DFT results

Task: estimate the PET-OMat-S (machine-learned potential) result for TiTaCo2Al8 (Imm2) (+3% biaxial strain in the (001) plane).
Answer: energy relative to the unstrained cell 17.67 meV/atom and mean in-plane stress, positive in tension 6.065 GPa

Task: estimate the DFT (PBE) result for rhombohedral ordered Sn₀.₁₂₅Si₀.₈₇₅ (R3m, #160) ((0001)-plane biaxial strain: +2%).
Answer: energy relative to the unstrained cell 9.244 meV/atom and mean in-plane stress, positive in tension 3.319 GPa

Q: What does DFT (PBEsol) give for monoclinic ordered Mg₀.₂Zn₀.₈O (Cm, #8) ((100)-plane biaxial strain: -0.5%)?
A: The energy relative to the unstrained cell is 0.401 meV/atom and the mean in-plane stress, positive in tension is -0.933 GPa.

Q: What does DFT (PBEsol) give for orthorhombic ordered Cd₀.₂Hg₀.₄Zn₀.₄Te (Imm2, #44) (+1.5% uniaxial deformation along [100])?
A: The energy relative to the unstrained cell is 1.021 meV/atom and the uniaxial stress, positive in tension is 0.689 GPa.

Q: What does PBE+D3(BJ) give for rhombohedral Sb₂Se₂Te (R3̄m, #166) ((0001)-plane biaxial strain: +2%)?
A: The energy relative to the unstrained cell is 5.333 meV/atom and the mean in-plane stress, positive in tension is 1.525 GPa.

Task: estimate the GFN1-xTB (tight binding) result for monoclinic ordered NiSi₀.₇₅Ge₀.₂₅ (Pm, #6) (+2% uniaxial deformation along [100]) (remark: doubtful: it relaxed to a cell whose proportions differ from the given one's by over 8%).
Answer: energy relative to the unstrained cell 1.326 meV/atom and uniaxial stress, positive in tension 1.451 GPa

Task: estimate the DFT (PBEsol) result for orthorhombic Ti₂ZrBa₃O₉ (Cmm2, #35) (biaxially strained by +1.6% in the (100) plane, cell otherwise fixed).
Answer: energy relative to the unstrained cell 6.436 meV/atom and mean in-plane stress, positive in tension 4.904 GPa

Q: What does PET-OMat-S (machine-learned potential) give for trigonal MoZrN₂ (P3̄m1, #164) ((112̄0)-plane biaxial strain: -1.5%)?
A: The energy relative to the unstrained cell is 8.240 meV/atom and the mean in-plane stress, positive in tension is -7.952 GPa.

Q: What does DFT (PBE) give for rhombohedral Ga₂InScO₆ (R3, #146) ((0001)-plane biaxial strain: +0.75%)?
A: The energy relative to the unstrained cell is 1.285 meV/atom and the mean in-plane stress, positive in tension is 2.655 GPa.

Task: estimate the DFT (r2SCAN) result for CdGeAs2 (Aem2) (-0.8% biaxial strain in the (100) plane).
Answer: energy relative to the unstrained cell 1.186 meV/atom and mean in-plane stress, positive in tension -0.889 GPa

Q: What does MACE-MPA-0+D3(BJ) (machine-learned potential) give for trigonal ordered Hf₀.₅Zr₀.₅S₁.₅Se₀.₅ (P3m1, #156) (-1% uniaxial deformation along [0001])?
A: The energy relative to the unstrained cell is 0.322 meV/atom and the uniaxial stress, positive in tension is -0.502 GPa.

Task: estimate the DFT (LDA) result for cubic AlNaK₂F₆ (Fm3̄m, #225) ((111)-plane biaxial strain: -1.5%).
Answer: energy relative to the unstrained cell 2.181 meV/atom and mean in-plane stress, positive in tension -1.942 GPa